First-principles data

SiS (space group Cmc21) by r²SCAN+D4 -> lattice thermal conductivity along the most conductive direction at 300 K (dispersion-corrected r2SCAN) 16.3 W m-1 K-1